First-principles data

At the LAK on r²SCAN geometries level, an O atom (bonded to 2 In, 1 Ga and 1 Zn; 3.27 Å from the defect) at an O vacancy holding one H (charge +1; as H on metal; the missing O was bonded to 1 In, 1 Ga and 1 Zn; nearest metals In at 1.7 Å, Ga at 2.1 Å, Zn at 2.2 Å, Zn at 2.8 Å and Ga at 3.0 Å) in amorphous InGaZnO₄ quenched at 3 K/ps (remark: such values missed their lab check; a learned potential made the glass) shows a ¹⁷O quadrupolar coupling constant C_Q of -2.89 MHz.

According to r²SCAN+rVV10, the band of the bend of CH bonded to two C and Hf (the 5th highest in wavenumber of 5 such; 3 modes per cell) at the reacting site before the step O-H* + O-Hf(C5H5)(NMe2)2* → (O)2Hf(C5H5)(NMe2)* + HNMe2 (earlier: HfCp(NMe2)3 binds at O-H and loses NMe2 as HNMe2) on amorphous SiO₂ with a surface OH density of 4.1 nm⁻² (1.5 nm² cell) (remark: such values missed their lab check in r2SCAN+rVV10; one small patch, and a learned potential made the glass) has an ω_harm (intensity-weighted mean) of 822 cm^-1 and a harmonic wavenumber ν̃ of the deuterated analogue (D instead of H) of 633 cm^-1.

According to ωB97M(2)//PBE0-D3(BJ), gaseous MoBr4 (10 Pa in 100 Pa of N2) (remark: not checked against measurements; a ground state's spin is unsure) has a log10 of the fraction of formula units in monomeric form at equilibrium at 100 °C of 0.0, a log10 of the fraction of formula units in monomeric form at equilibrium at 200 °C of 0.0, a log10 of the fraction of formula units in monomeric form at equilibrium at 300 °C of 0.0 and a log10 of the fraction of formula units in monomeric form at equilibrium at 400 °C of 0.0.

According to optB88-vdW//rev-vdW-DF2, the reaction AlH3Br* → AlH2Br* + H* on Mo(110) (remark: the same calculation in rev-vdW-DF2 missed its lab check; a bond is so stretched that an adsorbate may be little more than its pieces) has an activation energy from the adsorbed reactant of 0.06 eV.

According to HSE06 on r²SCAN+rVV10 geometries, La-doped tetragonal (P42/nmc) Hf₀.₅Zr₀.₅O₂ with La on 6.25% of cation sites and compensating vacancies on 1.56% of O sites (clamped to the polar phase's (111) plane at +1% biaxial strain, in its own lowest orientation, one quasi-random Hf15Zr15La2O63 cell) (remark: not checked against measurements; the tetragonal cell is distorted, and is tetragonal only on average) has a computed energy gap (counting any defect levels) of 5.57 eV.

At the CCSD(T)//PBE0-D3(BJ) level, the gas-phase reaction CH3NC(CH3)NCH2 → CH3NCCH2 + CH2NH (remark: not checked against measurements) shows a ΔrH(298 K) of 128.5 kJ mol⁻¹.

At the HSE06 level, a normal C-C bond near the interface between SiO₂ and the polar faces of 4H-SiC (model 4) (1.1 Å into the 4H-SiC from interface 1, the Si face, (0001), of 4H-SiC against SiO2, at a site bonded to 1 C + 3 Si) (remark: one site in one model) shows a total spin moment in charge state -2 of 0.00 Bohr magnetons and a d(C–C), shortest across the vacancy in the -2 charge state of 1.59 Å.

According to PBEsol, the Li vacancy on Li-terminated L12 Al3Li(100) (top atoms shifted to the lowest form found in the cut's own cell) (remark: the same calculation in r2SCAN missed its lab check on pure metals' adatoms; its lowest form is Al vacancy plus Al on Li's site; this form of the face wouldn't be stable in equilibrium) has a migration energy barrier of 0.50 eV, a ΔEf + ΔEm for diffusive transport, stoichiometric crystal at 300 °C of 0.78 eV and a saddle-point energy relative to the unreconstructed defect of 0.06 eV.

According to PBE0-D3(BJ)/SMD//B3LYP-D4, the oxidation reaction of Ge(SiH₃)(OH)₂-SiH₃ (cluster representation of SiGe) at its Ge–Si bond with the aqueous H₂O₂/F⁻ system (3 further explicit waters, etchant at 1 mol/L, its parts already together, multistep oxidation) (remark: this method missed its lab check; the change with temperature is unreliable; ωB97M-V's barriers for Ge and SiGe are far above those from measured etch rates) has a common logarithm of the transition-state theory (TST) rate per bond per second with 1 molar pre-associated etchant at 80 °C of 1.3.

According to r2SCAN, a Hf-site vacancy in monoclinic HfO₂ (P2₁/c) (net spin 0 μB at charge 0 and 1 μB at charge -1) has a configuration-coordinate difference ΔQ between the q = 0 and q = -1 equilibrium geometries of 5.37 amu^½ Å and a largest single-atom relaxation between charge states 0 and -1 of 0.75 Å.

At the harmonic transition-state theory on r²SCAN+rVV10//rev-vdW-DF2 level, the reaction Ni(acac)2* + H* → Ni(acac)* + Hacac* on Ni/Si-terminated NiSi(111) (Hacac: acetylacetone (enol), acac: acetylacetonate) (remark: the same calculation in rev-vdW-DF2 missed its lab check on barriers; only an estimate, as no saddle converged) shows a 300 °C reverse rate constant per site at unit coverages, log10(k/s⁻¹) of -9.2.

At the HSE06 (partly with r²SCAN force constants) + T-matrix and Boltzmann transport level, a substitutional O dopant in diamond-cubic Ge (Fd3̄m) (charge -1, 1 unpaired electron, O relaxed off the site, like an interstitial beside a vacancy, no free-carrier scattering, 1e20 defects/cm³) (remark: the same calculation in r2SCAN missed its lab check on dopants that give free carriers; leaves out scattering by the defect's spin or reorientation; from a small supercell, whose images affect the defect strongly; rough, as an atom is too loosely held to be harmonic) shows a defect contribution to the mean phonon scattering rate at 0.5 THz of 0.24 ns⁻¹, a defect contribution to the mean phonon scattering rate at 1 THz of 5.3 ns⁻¹, a defect contribution to the mean phonon scattering rate at 1.5 THz of 120 ns⁻¹, a defect contribution to the mean phonon scattering rate at 2 THz of 120 ns⁻¹, a defect contribution to the mean phonon scattering rate at 3 THz of 100 ns⁻¹ and a defect contribution to the mean phonon scattering rate at 4 THz of 58 ns⁻¹.